Simulation summary

HISS run on Sr2Au4AgGa3 (space group C222) finished: density of states within about 0.4 eV of the Fermi level = 0.355 states/eV per atom
OFR2 run on Mo8VTiHf2 (space group #115) finished: density of states within about 0.4 eV of the Fermi level = 0.705 states/eV per atom
DFT (LDA) run on GaZn3Ni3 (space group #166), Si_Ga center, 1 of 4 replaced finished: density of states within about 0.4 eV of the Fermi level = 0.452 states/eV per atom
SOGGA run on In4PdSr (space group #11) finished: density of states within about 0.4 eV of the Fermi level = 0.403 states/eV per atom
rVV10 run on BiNiLa (space group #194), Sb_Bi center, 1 of 12 replaced finished: density of states within about 0.4 eV of the Fermi level = 0.582 states/eV per atom
DFT (LDA) run on ScYSe2 (space group #123), Cl_Se center (next to 2 Sc and 4 Y), 1 of 16 replaced finished: density of states within about 0.4 eV of the Fermi level = 0.644 states/eV per atom
DFT (PBEsol) run on AuAg3In4As8 (space group #2) finished: density of states within about 0.4 eV of the Fermi level = 0.277 states/eV per atom, energy of mixing from InAuAs2 and InAgAs2 in the C2/m structure = -0.929 meV/atom
DFT (r2SCAN) run on NiPt4 (space group #87) finished: density of states within about 0.4 eV of the Fermi level = 1.193 states/eV per atom, spin polarisation near the Fermi level = -34.84 %, largest spin moment on one atom = 1.009 μB
DFT (PBEsol) run on CuPd2La2 (space group #71) finished: density of states within about 0.4 eV of the Fermi level = 0.742 states/eV per atom
DFT (LDA) run on Y6Ge3Se2Te (space group #12) finished: density of states within about 0.4 eV of the Fermi level = 0.261 states/eV per atom
DFT (r2SCAN) run on BaPtBi (space group P63/mmc), (11-20) surface, 7.0 Å film finished: density of states within about 0.4 eV of the Fermi level = 0.991 states/eV per atom
hybrid DFT (HSE06) run on SnAu2Ti (space group #123), neutral Ti_Sn center, 32 atoms per supercell finished: density of states within about 0.4 eV of the Fermi level = 0.540 states/eV per atom
DFT (r2SCAN) run on CuSn3O4, As_O center (next to 1 Cu) in a sheet, with 25% arsenic finished: density of states within about 0.4 eV of the Fermi level = 0.254 states/eV per atom
r2SCAN+SOC run on Ca8As5S (space group #82), Sb_As center (site 2 of 2), 1 of 10 replaced finished: density of states within about 0.4 eV of the Fermi level = 0.430 states/eV per atom
DFT (PBEsol) run on GaIn6Te4Se3 (space group #8) finished: density of states within about 0.4 eV of the Fermi level = 0.415 states/eV per atom
hybrid DFT (HSE06) run on α-AuTi, Mo_Ti center, 1 of 16 replaced finished: density of states within about 0.4 eV of the Fermi level = 0.374 states/eV per atom
DFT (LDA) run on AlTi2N (space group #194) finished: density of states within about 0.4 eV of the Fermi level = 0.451 states/eV per atom
vdW-DF2 run on α′-FeCo finished: density of states within about 0.4 eV of the Fermi level = 0.978 states/eV per atom, spin polarisation near the Fermi level = -68.58 %, largest spin moment on one atom = 2.753 μB [measured: ordered moment = 2.9 μB (for Fe)]
DFT (r2SCAN) run on NiCo3Fe3 (space group #1), Cu_Co center (next to 4 Co, 6 Fe and 4 Ni), 1 of 12 replaced finished: density of states within about 0.4 eV of the Fermi level = 0.615 states/eV per atom, spin polarisation near the Fermi level = -57.03 %, net spin moment of the cell = 55.63 μB, largest spin moment on one atom = 2.834 μB
DFT (PBEsol) run on Sn2Cd2Se3Te (space group #99) finished: density of states within about 0.4 eV of the Fermi level = 0.213 states/eV per atom
DFT (r2SCAN) run on In2Pt3Mg3 (space group #193), neutral B_i center, 32 atoms per supercell finished: density of states within about 0.4 eV of the Fermi level = 0.324 states/eV per atom
DFT (PBEsol) run on Ti3CN2 (space group #129) finished: density of states within about 0.4 eV of the Fermi level = 0.339 states/eV per atom, shear modulus (Hill average) = 205.2 GPa, Young's modulus (Hill average) = 498.1 GPa, elastic constant C11 = 548.5 GPa, elastic constant C12 = 189.4 GPa, elastic constant C13 = 131.6 GPa
hybrid DFT (HSE06) run on Pt14CrNb (space group #2) finished: density of states within about 0.4 eV of the Fermi level = 0.691 states/eV per atom, spin polarisation near the Fermi level = 15.52 %, largest spin moment on one atom = 3.251 μB
DFT (r2SCAN) run on Al11Re4 (space group #2) finished: density of states within about 0.4 eV of the Fermi level = 0.203 states/eV per atom
DFT (r2SCAN) run on Pd13W3 (space group #38), Nb_W center (next to 11 Pd and 1 W), 1 of 6 replaced finished: density of states within about 0.4 eV of the Fermi level = 0.705 states/eV per atom
hybrid DFT (HSE06) run on YPt6Ga (space group P4/mmm), Cu substituting for Pt (next to 2 Ga, 8 Pt and 2 Y), 1 in 24 finished: density of states within about 0.4 eV of the Fermi level = 0.403 states/eV per atom
DFT (PBEsol) run on MoWZrN2 (space group #9), neutral V_Zr center, 30 atoms per supercell finished: density of states within about 0.4 eV of the Fermi level = 0.421 states/eV per atom
hybrid DFT (HSE06) run on In3Pd4Mg2 (space group #164) finished: density of states within about 0.4 eV of the Fermi level = 0.307 states/eV per atom
DFT (r2SCAN) run on Cu3Ir4O12 (space group #204), Mn_Cu center, 1 of 6 replaced (remark: doubtful) finished: density of states within about 0.4 eV of the Fermi level = 0.567 states/eV per atom, spin polarisation near the Fermi level = 15.68 %
DFT (LDA) run on CuHf3 (space group #123) finished: density of states within about 0.4 eV of the Fermi level = 0.921 states/eV per atom
DFT (PBEsol) run on CoRb2Se2 (space group #72), Fe_Co center, 1 of 6 replaced (remark: not the ground state) finished: density of states within about 0.4 eV of the Fermi level = 0.543 states/eV per atom, spin polarisation near the Fermi level = -66.56 %, net spin moment of the cell = 19 μB, largest spin moment on one atom = 3.306 μB
SCAN+rVV10 run on ζ-Ti4N3 (remark: doubtful: the average over energy may be far from the value at the Fermi level itself, and can even change the other way) finished: density of states within about 0.4 eV of the Fermi level = 0.446 states/eV per atom